Simulation summary

Compound  Symmetry  Functional  Result
Cr(SH)S  Pnma  r2SCAN  average QTAIM charge of Cr 1.40 e; average QTAIM charge of H 0.11 e; average QTAIM charge of S -0.75 e
Sc3Mg  Immm  r2SCAN  average QTAIM charge of Mg -1.17 e